ordered RbMg0.5Zn0.5F3 [P4/mmm] was studied in r2SCAN, where its formation energy per atom equals -3.18 eV/atom.
Ga3RhCe [Cmcm] was studied in r2SCAN, where its formation energy per atom equals -0.79 eV/atom.